Simulation summary

compound, symmetry, case, theory, remark, result
"1H-MoSe₂ monolayer, free-standing, with one top-side Se point vacancy and one Y atom", -, at the top of the penetration barrier, r2SCAN+rVV10, -, deformation energy of the sheet 6.48 eV
β-gallium oxide, "C2/m, #12", "gallium vacancy, charge 0, spin 1/2, on the Ga site with 4 O at a mean 1.84 Å, about C1 symmetry, nucleus: Ga with 6 O at 1.92 to 2.20 Å, 2.2 Å from the atom with the most spin", r2SCAN on HSE06 geometries, this charge is never the stable one, net spin on the atom (in its Voronoi cell) -0.002 electrons
gaseous MoH(O)2Br, -, -, ωB97X-D3(BJ), -, dipole moment 1.61 D
bare Mo(110), -, "reaction CH3S* + H2 → MeSH + H* at a full inhibitor layer of methanethiol (bound by MeSH → CH3S* + ½ H2; 7.8 per nm²), 1.54 nm² cell", RPBE//r2SCAN+rVV10, r2SCAN+rVV10 missed its lab check on layers' densities and losses, "activation barrier (from the adsorbed state) 1.44 eV; transition-state energy (relative to the separated reactants) 1.46 eV; reaction energy (from the separated reactants to the adsorbed products) 1.26 eV; reaction energy (from the separated reactants to the separated products) 0.17 eV; reaction energy (from the separated reactants to the separated products, with the surface annealed) -0.41 eV; desorption energy of the gaseous product -1.10 eV"
gaseous SnMeI3, -, name: triiodo(methyl)tin, ωB97M-V//ωB97X-D3(BJ), "not checked against measurements; probably a little low, as the bonds to iodine come out too short", vertical electron affinity 0.89 eV; anion vertical detachment energy 2.91 eV
diffusion of the Al self-interstitial in bulk RhAl, -, -, DFT-PBEsol, the same calculation in r2SCAN missed its lab check, migration barrier 0.19 eV
oxygen vacancy point defect in non-crystalline InGaZnO₄, -, "simulation cell of 168 atoms, sample ID 1", DD-PBE0 + transition-state theory with r2SCAN prefactors, a learned potential made the glass; not checked against measurements; the highest saddle's energy is only estimated, "log10 of the defect's diffusivity in cm²/s (charge +2, at 100 °C) -23.0; log10 of the defect's diffusivity in cm²/s (charge +2, at 200 °C) -18.4; log10 of the defect's diffusivity in cm²/s (charge +2, at 300 °C) -15.4; log10 of the defect's diffusivity in cm²/s (charge +2, at 400 °C) -13.3"
β-silicon nitride, "P6₃/m, #176", "nitrogen on the silicon site, charge +2, spin 1/2, about Cs symmetry, nucleus: Si with 4 N at 1.73 to 1.76 Å, 3.34 Å from the atom with the most spin, mean of 2 alike", hybrid DFT (HSE06), the isotropic part lacks core polarization, isotropic ²⁹Si hyperfine coupling a 2.38 MHz; axial ²⁹Si hyperfine coupling b (A∥ = a + 2b) -0.51 MHz
"O-deficient antipolar orthorhombic (Pbca) ZrO₂ with 6.25% of the O sites vacant, uncompensated", -, "σ = 0, Zr₃₂O₆₀ supercell", DFT-PBEsol, not checked against measurements, energy relative to the polar Pca21 phase -16.9 meV per formula unit
"hydroxylated monoclinic ZrO2(-111), with 2.3 terminal OH, 2.3 bridging OH and 2.3 H2O per nm²", -, "etch step *Zr + *OH + HBr(g) → *Zr-Br + H2O(g) (HBr turning OH into H2O), in-plane cell area of 1.33 nm²", r2SCAN+rVV10, not checked against measurements; no saddle was found, "activation barrier (from the start of the path) 0.00 eV; overall barrier (largest rise from any state to a later one, desorption included) 1.19 eV"
the reactant complex of the gas-phase ligand exchange AlF3 + SiH2Cl2 → AlClF2 + SiH2ClF, -, singlet, PBE0-D3(BJ)//ωB97X-D3(BJ), not checked against measurements, enthalpy at 298 K relative to the separated reactants -58.6 kJ/mol
amorphous SiO₂ with 4.1 OH per 100 Å² of surface, -, "reaction O-H* + MoO2Cl2 → O-MoO2Cl* + HCl at a full inhibitor layer of butanoic acid (bound by nPrCOOH + OH* → C4H7O2* + H2O; 3.4 per nm²), lateral cell area 1.45 nm², under 10 Pa of gas", transition-state theory on optB88-vdW//r2SCAN+rVV10, not checked against measurements; an unconfirmed saddle; one patch of a glass that a learned potential made; the separated products may be too high; the slab has a lower form; with estimated vibrations, "log10 of the net rate per site in s⁻¹, ignoring competing reactions (250 °C) -8.0; log10 of the net rate per site in s⁻¹, ignoring competing reactions (400 °C) -6.4; log10 of the net rate per site in s⁻¹, ignoring competing reactions (550 °C) -5.4"
clean silicon (100) with p(2×2) buckled dimers versus amorphous HfO₂ with OH groups at a density of 6.7 nm⁻², -, "initial uptake of SnCl4 with no inhibitor, p_precursor = 10 Pa", transition-state theory on r2SCAN+rVV10 (no better than guessing on published processes), "this method missed its lab check on sticking probabilities; first steps on ideal surfaces, not a film's selectivity; one patch of a glass that a learned potential made; this approach missed its lab check on selectivity; uptake on HfO2 may be too high; uptake on bare Si may be too high", log10 of the uptake rate on bare Si over that on HfO2 (250 °C) 0.0; log10 of the uptake rate on bare Si over that on HfO2 (400 °C) 0.0; log10 of the uptake rate on bare Si over that on HfO2 (550 °C) 0.2
"Hf₀.₅Zr₀.₅O₂ + 6.25 at.% La (cation basis), orthorhombic Pbca, antipolar, with 1.56% of O sites empty to balance the dopant charge", -, "zero pressure, one Hf₁₅Zr₁₅La₂O₆₃ SQS", DFT-PBEsol, not checked against measurements, energy relative to the polar Pca21 phase -7.1 meV per formula unit
amorphous In-Ga-Zn oxide (In:Ga:Zn = 5:1:3), -, "In atom (neighbours O at 2.06, 2.15, 2.18 and 2.26 Å; H at 1.94 Å; nearest metal Ga at 2.95 Å; 1.94 Å from the defect) at an O vacancy holding two H (charge 0; as two H on metals; the missing O was bonded to 2 In and 1 Zn; nearest metals In at 2.1 Å, In at 2.1 Å, Zn at 2.2 Å, In at 3.2 Å and Zn at 3.2 Å)", DFT (r2SCAN), "such values missed their lab check, which had only other elements; a learned potential made the glass", quadrupole coupling C_Q of ¹¹⁵In -200 MHz; field-gradient asymmetry η 0.76
gas-phase dissociation GaH3(NCMe)⁺ → GaH2(NCMe)⁺ + H, -, NCMe: acetonitrile, ωB97M-V//ωB97X-D3(BJ), not checked against measurements, dissociation energy at 0 K 0.09 eV
a shorted capacitor of wurtzite AlN (0001) between IrO2-ended SrIrO3(001) electrodes, -, "8 cation planes thick, cubic perovskite SrIrO3 strained to fit the film, single domain", TASK on r2SCAN+rVV10 geometries, the same calculation in r2SCAN+rVV10 missed its lab check; an electrode reconstructed; an interface reacted; includes any change in the interface's bonding, change in the electron barrier on polarization switching (pointing away from the electrode minus toward it) 0.54 eV
reaction Hf(N(CH3)2)2(NH2)* → Hf(N(CH3)2)2* + NH2* on Hf/N-terminated HfN(100), -, -, harmonic transition-state theory on r2SCAN+rVV10//rev-vdW-DF2, the same calculation in rev-vdW-DF2 missed its lab check on barriers; the program warned about an electronic state, "log10 of the forward rate constant in s⁻¹ (200 °C) 4.1; log10 of the forward rate constant in s⁻¹ (300 °C) 5.8; log10 of the forward rate constant in s⁻¹ (400 °C) 6.9; log10 of the backward rate constant in s⁻¹ (300 °C, per site at unit coverages) 8.3"
Mg₂Rh, "I4/mmm, #139", -, r2SCAN+SOC, not checked against measurements, Fermi surface area summed over both spins 23.1 Å⁻²; mean Fermi velocity 8.25 ×10⁵ m/s; density of states at the Fermi level 0.302 states/(eV atom)
rutile TiO2 with 1 Al for Ti and 1 Ta for Ti in 8 formula units, -, "lowest arrangement found, (001) film at -2% biaxial strain, space group Cm, the ideal rutile cell's axes a ≤ b", r2SCAN+rVV10, not checked against measurements; undoped rutile TiO2 comes out much too soft; includes local shifts around the defects, mean polar displacement of Ti along a 0.011 Å; mean polar displacement of Ti along b 0.011 Å; mean polar displacement of Ti along c 0.033 Å
ligand-exchange pathway from SiH₂I₂ + Zn(C₂H₅)₂ to SiH₂ICH₂CH₃ + Zn(C₂H₅)I in the gas phase, -, -, PW6B95-D3(BJ)//ωB97X-D3(BJ), not checked against measurements, reaction enthalpy at 298 K -118.3 kJ/mol
MoSi2, I4/mmm, "free-standing 0.95 nm diameter [110] nanowire, 24 atoms per repeat, as Mo8Si16, 300 K, current along the wire", PBEsol on rescaled r2SCAN geometries, not checked against measurements; partly reconstructed from the ideal cut; functionals differ widely on its moments; the k-mesh may miscount a channel, ballistic conductance (Fermi level shifted by -0.2 eV) 2.55 G₀; ballistic conductance (Fermi level shifted by -0.1 eV) 2.79 G₀; ballistic conductance (Fermi level shifted by +0.1 eV) 4.06 G₀; ballistic conductance (Fermi level shifted by +0.2 eV) 3.54 G₀
the aqueous cleavage of the Si-N bond of SiF3-N(SiH3)2 (a cluster model of silicon nitride) by F⁻ with NH4⁺, -, "3 further explicit waters, etchant at 1 mol/L, its parts already together, associative path", PBE0-D3(BJ)/SMD//B3LYP-D4, "this method missed its lab check; no saddle was found, so a constrained structure stands in for it; in ωB97M-V/SMD it lies below a neighboring minimum, so is no barrier from that side", "Gibbs energy of the first transition state relative to the separated reactants (Si-F forms, 25 °C) 28.9 kJ/mol"
gaseous triethylamine (NEt3), -, "C atom (bonded to 3 H and C; one of 3 alike), molecule in vacuo", PBEsol ΔSCF on r2SCAN+rVV10 geometries, -, "core-level C 1s binding energy (from the vacuum level, calibrated to one measured line) 290.40 eV; core-level C 1s binding-energy shift (relative to C bonded to 4 H in gaseous CH4) -0.44 eV"